Computed values

According to ωB97X-D3(BJ), the gas-phase protolysis TiBr4 + HCOOH → Ti(HCOO)Br3 + HBr has a new Ti–O bond length in the first product of 2.01 Å, a Mayer bond order between the newly bonded Ti and O atoms in the first product of 1.21, a partial atomic charge (Hirshfeld) on Ti in product 1 of 0.39 e, a H–Br internuclear separation for the new bond in the second-listed product of 1.42 Å and a Mayer bond order between the newly bonded H and Br atoms in the second product of 0.99.
According to B3LYP-D4/C-PCM, the second intermediate in the aqueous cleavage of the Ti-O bond of Ti(OH)3-OTi(OH)3 (a cluster model of TiO2) by HF2⁻ with NH4⁺ (3 further explicit waters, etchant at 1 mol/L, its parts already together, a path on which the metal first binds the new group; at this point: with the bond whole and a new group other than water on the metal) has a Ti-O bond distance (bond to the leaving group) of 1.944 Å.
According to PBE0-D3(BJ), gaseous Ti(OMe)4(CO) has a Ti-O bond length (central atom to ligand) of 1.792 Å, a Ti-C bond length (central atom to ligand) of 3.525 Å, an intrinsic atomic orbital charge on the central Ti of 1.50 e and an atoms-in-molecules (AIM) charge of the central Ti atom of 2.32 e.
At the ωB97X-D3(BJ) level, gaseous Ti(OEt)3⁺ (singlet, cation of: triethoxotitanium) shows a distance from central Ti to ligand O of 1.729 Å and a θ(O–Ti–O) of 115 deg.
According to B3LYP-D4/C-PCM, the first transition state in the aqueous cleavage of the Ti-O bond of TiF3-OTi(OH)3 (a cluster model of TiO2) by HCl (3 further explicit waters, etchant at 1 mol/L, its parts already together, a path on which the metal first binds the new group; at this point: Ti-Cl forms) has a Ti-O bond distance (bond to the leaving group) of 1.744 Å, an imaginary frequency (absolute value) of 58 cm-1, a Ti-Cl distance (forming bond) of 3.448 Å and a bond angle between the attacking and departing groups of 76 deg.
At the B3LYP-D4/C-PCM level, the first intermediate in the aqueous cleavage of the Ti-O bond of Ti(OH)3-OSi(OH)3 (a cluster model of a silicate of Ti) by HF with H3O⁺ (3 further explicit waters, etchant at 1 mol/L, its parts already together, a path on which the metal first binds the new group; at this point: with the bond whole and a new group other than water on the metal) shows a Ti-O bond distance (bond to the leaving group) of 1.795 Å, a length of the new Ti-F bond of 1.829 Å and a ∠(new ligand–central atom–leaving group) of 138 deg.
At the ωB97X-D3(BJ) level, the protonolysis reaction TiI4(g) + H2O2(g) → Ti(OOH)I3(g) + HI(g) shows a new Ti–O bond length in the first product of 1.83 Å, a Mayer bond order between the newly bonded Ti and O atoms in the first product of 1.39, a partial atomic charge (Hirshfeld) on Ti in product 1 of 0.27 e, a H–I internuclear separation for the new bond in the second-listed product of 1.61 Å and a Mayer bond order between the newly bonded H and I atoms in the second product of 0.99.
At the B3LYP-D4/C-PCM level, the second intermediate in the aqueous cleavage of the Ti-O bond of Ti(OH)3-OTi(OH)3 (a cluster model of TiO2) by HF with H3O⁺ (3 further explicit waters, etchant at 1 mol/L, its parts already together, a path on which the metal first binds the new group; at this point: with the bond whole and a new group other than water on the metal) shows a Ti-O bond distance (bond to the leaving group) of 2.162 Å, a length of the new Ti-F bond of 1.832 Å and a ∠(new ligand–central atom–leaving group) of 164 deg.
According to ωB97X-D3(BJ), gaseous TiOCl⁻ (triplet, anion of: chlorooxotitanium) has a titanium–oxygen distance of 1.647 Å, a titanium–chlorine distance of 2.382 Å and a Cl-Ti-O bond angle of 128 deg.
According to B3LYP-D4/C-PCM, intermediate 2 of the aqueous Ti(OH)3-OTi(OH)3 + HCl reaction (Ti-O bond breaking, cluster model of TiO2) (3 further explicit waters, etchant at 1 mol/L, its parts already together, a path on which the metal first binds the new group; at this point: with the bond whole and a new group other than water on the metal) has a Ti-O bond distance (bond to the leaving group) of 2.093 Å, a length of the new Ti-Cl bond of 2.376 Å and a ∠(new ligand–central atom–leaving group) of 83 deg.
According to B3LYP-D4/C-PCM, the first intermediate in the aqueous cleavage of the Ti-O bond of TiF3-OTi(OH)3 (a cluster model of TiO2) by HF2⁻ (3 further explicit waters, etchant at 1 mol/L, a path on which the metal first binds the new group; at this point: with the bond whole and a new group other than water on the metal) has a Ti-O bond distance (bond to the leaving group) of 1.760 Å.